DFT results

Ni5Pd4 (No. 71) | r2SCAN meta-GGA | maximum local magnetic moment: 1.06 Bohr magnetons | J_s: 0.57 T | abs((N_↑ − N_↓)/(N_↑ + N_↓)) at E_F: 70 % | energy gain of the FM state over the most stable alternative spin configuration: 25 meV per magnetic atom
YFe2O5 (No. 2) | r²SCAN+U | shear elastic modulus: 46 GPa | Young's modulus: 125 GPa
Mg2Ga2Se3S2 (No. 164) | HSE06+D3 | volume per atom: 21 Å³/atom
Li2MgGeSe4 (No. 4) | HSE06 hybrid DFT | computed energy gap: 2.9 eV
TaNbIr (No. 35), (001) slab | r2SCAN meta-GGA (remark: on the second side of (001), C next to Nb, H to Nb and Ta) | E_FS(CH4 dissociation, adjacent fragments, r²SCAN): -0.95 eV
Mg3Al2Ge3As8 (I-43m) | DFT (PBEsol) | net spin moment: 0.0 μ_B/atom
MoIrPd (No. 10) | r2SCAN meta-GGA | D_calc: 14.75 g/cc | energy relative to competing phases: 35 meV/atom | E_coh: 5.83 eV per atom | density of states at the Fermi level: 0.79 per eV per atom
Sr3Cu2Al2O5Se2 (No. 139) | the study of doping limits (r²SCAN, against HSE06's band edges) | p-type Fermi-level pinning energy above the valence-band maximum: -0.81 eV | n-type pinning energy below the CBM: 1.93 eV
ordered Mg0.5Zn0.5O (No. 8) | r2SCAN meta-GGA | volume per atom: 12 Å³/atom
Mg12O11 (No. 123) | r2SCAN meta-GGA | shear elastic modulus: 118 GPa | Young's modulus: 279 GPa
Mg2ZnO3 (No. 164) | r2SCAN meta-GGA | shear elastic modulus: 104 GPa | Young's modulus: 261 GPa
TiCo3Al2 (No. 164) | r2SCAN meta-GGA | net spin moment: 0.2 μ_B/atom
Mg23OsMo8O48 (No. 146) | HSE06 hybrid DFT | computed energy gap: 1.4 eV
PbLu15W7TcO48 (P1) | r²SCANh | computed energy gap: 1.8 eV
Ta6Ni16Ge3Si4 (I4/mmm) | r2SCAN meta-GGA | shear elastic modulus: 118 GPa | Young's modulus: 304 GPa
Cs2Na2SnSi11As10P2 (No. 1) | r2SCAN meta-GGA | volume per atom: 28 Å³/atom